Compound	Symmetry	Case	Theory	Largest displacement of a host atom [angstrom]
ordered Hg0.5Zn0.5Se	P-4m2	neutral O_i center, supercell of 32 atoms	DFT-HSE06	0.573